[RPBE ΔSCF on r²SCAN+rVV10 geometries] bare TiN(100), Cl atom (bonded to Si) of intact adsorbed SiH3Cl, coverage 0.86 per nm² (remark: its lab check passed, but had no case like this; at best metastable, as a reacted form is lower; the hole is probably overscreened in this small cell; a charge-transfer final state, so the main line may lie higher): core-level Cl 2p3/2 binding energy (from the Fermi level, calibrated to one measured line) = 199.30 eV
[PBE0-D3(BJ) on r²SCAN+rVV10 geometries] amorphous SiBCN with 8% H (modelled as Si28B24N54C8H10), reaction Si-C + CH3OH → Si-OCH3 + H-C of one molecule with one Si-C bond, at one 1.93 Å bond picked for a low transition state, with the attacked Si bonded to 3 N and 1 C, and the leaving C to 2 B and 2 Si at angles of 95°, 112° and 129° to the bond (remark: the same calculation in r2SCAN+rVV10 missed its lab check on reaction energies; the glass is a bond-switching model; other bonds change too; this glass's gap and easiest reactions may be those of defects): reaction energy (from the free gas and the empty glass, negative if favourable) = -0.61 eV
[rev-vdW-DF2] CHNH₂* → CNH₂* + H*, Al/Cu-terminated η2-CuAl(001), axes b < c < a (remark: this method missed its lab check): activation barrier from the adsorbed reactant = 1.51 eV
[HSE06 on r²SCAN geometries] amorphous Ga2O3, O atom (bonded to 3 Ga; 2.76 Å from the defect) at interstitial H (charge -1; as H on metal; nearest metals Ga at 1.6 Å, Ga at 1.9 Å, Ga at 2.9 Å, Ga at 3.0 Å and Ga at 3.4 Å) (remark: such values missed their lab check; a learned potential made the glass; usually not the lowest form at this charge; includes a lasting rearrangement of the glass): quadrupole coupling C_Q of ¹⁷O = 3.91 MHz
[binary-encounter-Bethe (BEB) theory on Hartree-Fock orbitals with an ωB97M-V threshold] gaseous NiMe2(tmeda), name: dimethyl(tetramethylethylenediamine)nickel (remark: not checked against measurements): total electron-impact ionization cross section at 8 eV = 0.320 Å², total electron-impact ionization cross section at 10 eV = 1.07 Å², total electron-impact ionization cross section at 12 eV = 1.99 Å², total electron-impact ionization cross section at 15 eV = 4.22 Å², total electron-impact ionization cross section at 20 eV = 9.57 Å², total electron-impact ionization cross section at 30 eV = 18.5 Å²
[G0W0@r²SCAN + r²SCAN relaxation energies] zircon-type ZrSiO₄, P interstitial (remark: a lower state may be missing; an unsure finite-size correction; the host's gap may be too narrow; not converged with the cell's size; not checked against measurements): transition level above valence band (+3/+1) = 4.19 eV
[ωB97X-D3(BJ)] exchange reaction ReF₆(g) + AlH(CH₃)₂(g) → ReHF₅(g) + Al(CH₃)₂F(g): transition-state entropy at 298 K and 1 bar (relative to the separated reactants, doublet path, step 1 of 2) = -175.8 J/(mol K), zero-point contribution to the transition-state enthalpy (relative to the separated reactants, doublet path, step 1 of 2) = 9.1 kJ/mol
[r²SCAN+rVV10] Rh(111) with no preadsorbed species, band of the rock of CH3 bonded to N (the 2nd highest in wavenumber of 3 such; one mode per cell) at the reacting site before the step NMe2* + H* → HNMe2 (earlier: HNMe2 dissociates at a bond to H), 1.0 nm² cell (remark: such values missed their lab check in r2SCAN+rVV10): harmonic wavenumber = 1113 cm-1, harmonic wavenumber with D in place of H = 913 cm-1